Formula & Symmetry & Functional & Remark & E − E(P63mc) [meV per atom] \\
\hline
hexagonal AgGaNiSc & P-6m2 & revTPSS & doubtful: it includes the strain energy of another functional's geometry & 6.58 \\
δ-NW & - & LAK & doubtful: it includes the strain energy of another functional's geometry & 77.69 \\